Computed values

We ran PW91 on orthorhombic CoNi$_3$Si$_8$ (Cmmm) and found that its electronic DOS in a window of about ±0.4 eV centered on the Fermi energy is 0.209 states/eV per atom.
When tetragonal LuCu$_4$Al$_8$ (I4/mmm) ((001) biaxial strain, ε = +1%) is calculated with PBE, the electronic DOS in a window of about ±0.4 eV centered on the Fermi energy is 0.281 states/eV per atom, the E(ε) − E(0) is 1.876 meV atom⁻¹ and the avg. in-plane stress (+ = tension) is 2.120 GPa.
We ran PBEsol on orthorhombic Co$_3$IrSi$_8$ (Cmmm) (pressurized to 4 GPa) and found that its electronic DOS in a window of about ±0.4 eV centered on the Fermi energy is 0.336 states/eV per atom.
We ran WC on tetragonal Sn (tin) (P4/nmm) (+2% [001] uniaxial strain, lateral dimensions fixed) and found that its electronic DOS in a window of about ±0.4 eV centered on the Fermi energy is 0.545 states/eV per atom.
When orthorhombic InAgO (Cmme) is calculated with PBE, the electronic DOS in a window of about ±0.4 eV centered on the Fermi energy is 0.128 states/eV per atom.
When monoclinic Sr$_4$AgCuO$_8$ (C2/m) is calculated with vdW-DF-C09 (remark: doubtful), the electronic DOS in a window of about ±0.4 eV centered on the Fermi energy is 0.372 states/eV per atom.
When C14 ZrMn$_2$ (FM state) is calculated with PBEsol, the electronic DOS in a window of about ±0.4 eV centered on the Fermi energy is 1.298 states/eV per atom, the spin polarization P close to the Fermi level is 11.98 % and the largest local spin magnetic moment μ$_{spin}$ is 0.865 μ_B.
We ran LDA on rhombohedral Ge$_3$Bi$_2$Te$_6$ (R3m) and found that its electronic DOS in a window of about ±0.4 eV centered on the Fermi energy is 0.198 states/eV per atom.
When hexagonal InB$_2$N$_3$ (P$\bar{6}$m2) is calculated with rev-vdW-DF2, the electronic DOS in a window of about ±0.4 eV centered on the Fermi energy is 0.323 states/eV per atom.
When orthorhombic HfZrNi$_2$Al$_2$ (Amm2) is calculated with PBEsol, the electronic DOS in a window of about ±0.4 eV centered on the Fermi energy is 0.520 states/eV per atom.
When monoclinic MnFe$_2$ (C2/m) (-2.4% equibiaxial strain in (010), other strain components zero) is calculated with PBEsol, the electronic DOS in a window of about ±0.4 eV centered on the Fermi energy is 1.204 states/eV per atom, the largest local spin magnetic moment μ$_{spin}$ is 1.169 μ_B and the avg. in-plane stress (+ = tension) is -13.76 GPa.
We ran r2SCAN on monoclinic HfTaNbN$_3$ (Cm) (sheared by +3.38% between the [001] and [010] axes) and found that its electronic DOS in a window of about ±0.4 eV centered on the Fermi energy is 0.317 states/eV per atom.